formula, symmetry, case, functional, remark, substitution energy E_sub [eV]
Al3AsSb2, "Pm, No. 6", "Al-site Si (site 4 of 6), 1 in every 12 substituted", LDA, doubtful: it includes the strain energy of another functional's geometry, 1.46